First-principles data

gaseous S(OH)(OtBu), name: (tert-butoxo)(hydroxo)sulfur; binary-encounter-Bethe (BEB) theory on Hartree-Fock orbitals with an ωB97M-V threshold (remark: not checked against measurements); Maxwell-averaged electron ionisation rate coefficient ⟨σv⟩ at T_e = 2 eV 3.9e-16 m³/s; Maxwell-averaged electron ionisation rate coefficient ⟨σv⟩ at T_e = 3 eV 2.9e-15 m³/s; Maxwell-averaged electron ionisation rate coefficient ⟨σv⟩ at T_e = 5 eV 1.9e-14 m³/s; Maxwell-averaged electron ionisation rate coefficient ⟨σv⟩ at T_e = 10 eV 1e-13 m³/s
gaseous SO2F, name: fluorodioxosulfur; binary-encounter-Bethe (BEB) theory on G0W0 levels//ωB97X-D3(BJ) (remark: not checked against measurements); Maxwell-averaged electron ionisation rate coefficient ⟨σv⟩ at T_e = 2 eV 3.1e-17 m³/s; Maxwell-averaged electron ionisation rate coefficient ⟨σv⟩ at T_e = 3 eV 4.2e-16 m³/s; Maxwell-averaged electron ionisation rate coefficient ⟨σv⟩ at T_e = 5 eV 4.2e-15 m³/s; Maxwell-averaged electron ionisation rate coefficient ⟨σv⟩ at T_e = 10 eV 3e-14 m³/s
gaseous P(NH2)3, name: triaminophosphine; binary-encounter-Bethe (BEB) theory on G0W0 levels//ωB97X-D3(BJ) (remark: not checked against measurements); Maxwell-averaged electron ionisation rate coefficient ⟨σv⟩ at T_e = 2 eV 5.4e-16 m³/s; Maxwell-averaged electron ionisation rate coefficient ⟨σv⟩ at T_e = 3 eV 3.5e-15 m³/s; Maxwell-averaged electron ionisation rate coefficient ⟨σv⟩ at T_e = 5 eV 1.9e-14 m³/s; Maxwell-averaged electron ionisation rate coefficient ⟨σv⟩ at T_e = 10 eV 9.1e-14 m³/s
gaseous TaF4(NH2), name: amidotetrafluorotantalum; binary-encounter-Bethe (BEB) theory on G0W0 levels//ωB97X-D3(BJ) (remark: not checked against measurements); Maxwell-averaged electron ionisation rate coefficient ⟨σv⟩ at T_e = 2 eV 6e-17 m³/s; Maxwell-averaged electron ionisation rate coefficient ⟨σv⟩ at T_e = 3 eV 7.7e-16 m³/s; Maxwell-averaged electron ionisation rate coefficient ⟨σv⟩ at T_e = 5 eV 7.3e-15 m³/s; Maxwell-averaged electron ionisation rate coefficient ⟨σv⟩ at T_e = 10 eV 5.2e-14 m³/s